cubic In₂O (space group Pn3̄m)
functional: DFT (r2SCAN)
V/N: 21.2 Å³ per atom

trigonal Na₃Cl₂I (space group P3̄m1)
functional: MS2
me*: 0.40 m_e

PdGeO2 (space group R-3m), -2.4% biaxial strain in the (0001) plane
functional: MACE-MPA-0 (machine-learned potential)
V/N: 12.1 Å³ per atom

trigonal Hf₄Ru₂BN (space group P3̄m1)
functional: MACE-MPA-0 (machine-learned potential)
remark: without LO-TO splitting
highest phonon wavenumber at q = 0 (without LO–TO splitting): 437 cm⁻¹

cubic Au₃Ag (space group Pm3̄m), on the lattice of Au3Zn
functional: DFT (r2SCAN)
remark: doubtful
density of electronic states g(E) within roughly 0.2 eV on either side of the Fermi level: 0.248 states/eV per atom
Fermi velocity averaged over the Fermi surface: 10.80 10⁵ m/s

tetragonal CuSnP₂ (space group I4̄2d)
functional: optB86b-vdW
density of electronic states g(E) within roughly 0.2 eV on either side of the Fermi level: 0.489 states/eV per atom

HfPtS2Se2 (space group P3m1), +1% uniaxial strain along [1-100]
functional: GLLB-SC
remark: doubtful: the result may have an error that comes from the set-up or the analysis
me*: 0.60 m_e

tetragonal ordered AlAs₀.₅Sb₀.₅ (space group P4̄m2), +2% uniaxial strain along [110]
functional: DFT (PBEsol)
lowest Γ-point phonon frequency excluding acoustic modes (imaginary reported as negative): 74.37 cm⁻¹